Computed values

| crystal | space group | system | method | remark | result |
|---|---|---|---|---|---|
| niobium disulfide | - | 2D form, bilayer, one layer rotated by 180°, S directly above Nb | LDA | - | workfunction 6.35 eV |
| Bi1 Sb1 Se3 | - | 2D form, bilayer, 180° twist, Se above subsurface Se | MS2 | doubtful | ionisation energy 5.49 eV |
| InSe | - | sheet | PBE+D3(BJ) | - | unit-cell parameter a 4.013 Å; average nearest-neighbor distance 2.656 Å; vertical distance between the top and bottom atoms 5.384 Å |
| Sb2 Se2 Te1 | - | 2D form, bilayer, one layer rotated by 180°, Se directly above Te | PBE+D3(BJ) | - | ionisation energy 5.06 eV |
| orthorhombic ordered Cd0.5Hg0.5Se0.25S0.25Te0.5 | Pmm2 | (2+2) SL | GGA-PBE | doubtful: it includes the strain energy of another functional's geometry | ΔH_f -0.34 eV/atom |
| trigonal ordered Zn0.5Hg0.5S0.5Te0.5 | P3m1 | - | Stillinger-Weber (force field) | - | Hill shear modulus 23.80 GPa; VRH Young's modulus 63.61 GPa; elastic constant C11 98.55 GPa; elastic constant C12 50.93 GPa; elastic constant C13 45.22 GPa; elastic constant C33 102.1 GPa |
| hexagonal I1 P1 Ti2 | P-6m2 | - | GGA-PBE | - | compression modulus 81 GPa |
| Sb1 Sc1 Se2 Te1 | - | 2D form, bilayer, one layer rotated by 180°, Te directly above Se | HSE06 | doubtful | ionisation energy 3.76 eV |